Computed values

Formula, Space group, Theory, ΔE_f [eV atom⁻¹]
alpha-CuV2O6, P-1, r2SCAN+U+rVV10, -2.0
GaY₃S₆, "Cmc2₁, no. 36", r²SCAN, -2.0
Ni2Ga, P63/mmc, r²SCAN, -0.3
Li2FeTi3O8, R3m, r²SCAN, -2.8
FeMnCaGe₂, "P4/nmm, no. 129", r²SCAN, -0.4
NiLi₃O₃, "Pnnm, no. 58", r2SCAN+U, -1.7
CaLa12Ni6, Im-3, r²SCAN, -0.2
BaCoSi2, Pmmn, r²SCAN, -0.5
Ti₆CN, "P3̄1c, no. 163", r²SCAN, -0.8
TaFePd6, P4/mmm, r²SCAN, -0.3
CuTi4Se8, P-3m1, GGA-PBEsol, -1.1
ZnMg₂Te₃, "Cmc2₁, no. 36", r2SCAN+rVV10, -0.9